First-principles data

β-Ga₂O₃, tungsten substitutional on gallium (WGa), site 4i at 0.34 0 0.19
functional: DD-RSH-CAM
ZPL position for electron capture by a center of charge +3: 3.29 eV
relaxation energy for electron capture in charge state +3: 1.17 eV
mean phonon energy of the q → q − 1 electron-capture transition with q = +3: 87 meV
HR factor S, lower limit (e⁻ capture, charge state +3): 13.5
classical energy barrier to non-radiative electron capture by the defect in charge state +3: 0.96 eV
vertical emission energy for radiative electron capture by the +3 state: 2.12 eV